formula; symmetry; case; theory; remark; electron work function [eV]
Ta7Ir6; R-3m; (10-11) surface, 8.9 Å film; r2SCAN+SOC; -; 4.57
Sb2S3; -; neutral Sb-on-S antisite (Sb_S) (3-fold site) in a sheet, simulation box of 30 atoms; r2SCAN; doubtful; 5.25